| crystal | symmetry | functional | result |
|---|---|---|---|
| La₂Au₄Ga₃Al | #115 | r²SCAN | field gradient Vzz (La) 5.08 ×10²¹ V/m²; field gradient's asymmetry (La) 0.28; quadrupole coupling size (La) 25.3 MHz; highest NQR line (La) 5.38 MHz; field gradient Vzz (Al) -1.24 ×10²¹ V/m²; field gradient's asymmetry (Al) 0.00 |
| Hf₃Ni₂Rh₂As₄ | #6 | r²SCAN | volume 16.5 Å³ per atom |
| Ti₂CuSi₄ | #63 | r²SCAN | absorption of a small sphere in water (400 to 700 nm) 11 μm²/μm³; absorption of a small sphere in water (700 to 1350 nm) 4.2 μm²/μm³ |
| (XeF2)(IF5) | I4/m | r²SCAN+rVV10 | mean Bader charge (Xe) 1.27 e; mean Bader charge (I) 3.20 e; mean Bader charge (F) -0.64 e |
| Ca₂Pd₄AgSn₃ | #115 | r²SCAN | interband ε2 (3 eV) 6.3; interband ε2 (5 eV) 5.3 |
| Ti₂FeNiBi₂ | #122 | r²SCAN | electron mass (in the ab plane) 1.5 m_e; electron mass (along c) 2.1 m_e |
| Nb4AuInC2 | P-6m2 | r²SCAN | resistivity times mean free path along worst axis 40.2 ×10⁻¹⁶ Ω m² |
| Pd5In | Cmmm | r²SCAN | energy of formation -0.34 eV per atom |